Computed values

[r²SCAN+rVV10] AlN(10-10), with one OH on each top Al and one H on each top N, reaction O-H* + AlMe3 → O-AlMe2* + CH4 (first ligand exchange), 0.93 nm² cell: H-C distance at the transition state (a bond that the reaction forms) = 1.67 Å, Al-O distance at the transition state (a bond that the reaction forms) = 1.93 Å, O-H distance at the transition state (a bond that the reaction breaks) = 1.05 Å, Al-C distance at the transition state (a bond that the reaction breaks) = 2.16 Å, lower bound on the transition state's imaginary frequency = 353 cm-1
[r²SCAN+rVV10] hydroxylated beta-Ga2O3 (010) surface with 5.8 terminal and 5.8 bridging OH groups per square nanometre, reaction O-H* + GaMe2(OiPr) → O-GaMe(OiPr)* + CH4 (first ligand exchange), 1.37 nm² cell (remark: other bonds change too): H-C distance at the transition state (a bond that the reaction forms) = 1.42 Å, Ga-O distance at the transition state (a bond that the reaction forms) = 2.69 Å, O-H distance at the transition state (a bond that the reaction breaks) = 1.25 Å, Ga-C distance at the transition state (a bond that the reaction breaks) = 2.12 Å, lower bound on the transition state's imaginary frequency = 1121 cm-1
[r²SCAN+rVV10] α-cristobalite SiO2(101) bearing 2.4 OSiMe3 groups and 2.4 OH groups per nm², reaction O-H* + AlMe3 → O-AlMe2* + CH4 (first ligand exchange), 1.63 nm² cell: H-C distance at the transition state (a bond that the reaction forms) = 1.54 Å, Al-O distance at the transition state (a bond that the reaction forms) = 1.91 Å, O-H distance at the transition state (a bond that the reaction breaks) = 1.14 Å, Al-C distance at the transition state (a bond that the reaction breaks) = 2.09 Å, lower bound on the transition state's imaginary frequency = 1025 cm-1
[r²SCAN+rVV10] (2×1)-reconstructed Si0.5Ge0.5(100) surface with each dimer atom capped by a single hydrogen atom, reaction Si-H* + InMe3 → Si-InMe2* + CH4 (ligand exchange on a hydrogen-ended surface), 1.22 nm² cell (remark: one random arrangement of the alloy): H-C distance at the transition state (a bond that the reaction forms) = 1.61 Å, In-Si distance at the transition state (a bond that the reaction forms) = 2.95 Å, Si-H distance at the transition state (a bond that the reaction breaks) = 1.81 Å, In-C distance at the transition state (a bond that the reaction breaks) = 2.39 Å, lower bound on the transition state's imaginary frequency = 1147 cm-1
[r²SCAN+rVV10] hydroxylated rutile-SnO2(110) carrying 4.7 terminal OH nm⁻² and 4.7 bridging OH nm⁻², reaction O-H* + O-GaEt2* → (O)2GaEt* + C2H6 (later ligand exchange; following O-H* + GaEt3 → O-GaEt2* + C2H6; the grafted Ga is bonded to one O and one OH of the surface), 1.29 nm² cell (remark: other bonds change too; sensitive to the slab's thickness): H-C distance at the transition state (a bond that the reaction forms) = 1.37 Å, O-H distance at the transition state (a bond that the reaction breaks) = 1.31 Å, Ga-C distance at the transition state (a bond that the reaction breaks) = 2.13 Å, lower bound on the transition state's imaginary frequency = 1152 cm-1
[r²SCAN+rVV10] hydroxylated bixbyite In2O3(111) with 3.4×10¹⁴ cm⁻² bridging OH groups, reaction O-H* + MgCp2 → O-Mg(C5H5)* + CpH (first ligand exchange), 1.78 nm² cell: H-C distance at the transition state (a bond that the reaction forms) = 1.38 Å, Mg-O distance at the transition state (a bond that the reaction forms) = 2.39 Å, O-H distance at the transition state (a bond that the reaction breaks) = 1.31 Å, Mg-C distance at the transition state (a bond that the reaction breaks, shortest of 5) = 2.43 Å, Mg-C distance at the transition state (a bond that the reaction breaks, longest of 5) = 3.56 Å, lower bound on the transition state's imaginary frequency = 1142 cm-1
[r²SCAN+rVV10] β-Si3N4(0001) with NH2 at 6.0 × 10¹⁴ cm⁻² and NH at 6.0 × 10¹⁴ cm⁻², reaction Si-N-H* + AlMe3 → Si-N-AlMe2* + CH4 (next cycle's ligand exchange; following N-H* + SiCl4 → N-SiCl3* + HCl and then N-SiCl3* + NH3 → N-SiCl2(NH2)* + HCl and then N-SiCl2(NH2)* + NH3 → N-SiCl(NH2)2* + HCl and then N-SiCl(NH2)2* + NH3 → N-Si(NH2)3* + HCl; the grafted Si is bonded to one NH of the surface), 1.50 nm² cell: H-C distance at the transition state (a bond that the reaction forms) = 1.44 Å, Al-N distance at the transition state (a bond that the reaction forms) = 1.91 Å, N-H distance at the transition state (a bond that the reaction breaks) = 1.34 Å, Al-C distance at the transition state (a bond that the reaction breaks) = 2.16 Å, lower bound on the transition state's imaginary frequency = 1338 cm-1